DFT results

[r2SCAN+U] MgNiTi(PO4)3 [R3c]: states at the Fermi level = 0.093 per eV per atom